According to r2SCAN+U, CsCaUCl6 (P-31c) has a computed least direct gap of 2.54 eV and a computed band gap with spin-orbit coupling of 2.30 eV.
At the hybrid DFT (HSE06) level, AgAlTeS (I2_12_12_1) shows a computed band gap of 1.91 eV.
According to r2SCAN+rVV10, ordered Cs0.5Rb1.5Se (Pmc2_1) has a mean Bader charge (Cs) of 0.73 e, a mean Bader charge (Rb) of 0.76 e and a mean Bader charge (Se) of -1.50 e.
According to r2SCAN+rVV10, Y(NH3)Br3 (P-1) has a mean Bader charge (Y) of 2.12 e, a mean Bader charge (N) of -1.26 e, a mean Bader charge (H) of 0.43 e and a mean Bader charge (Br) of -0.72 e.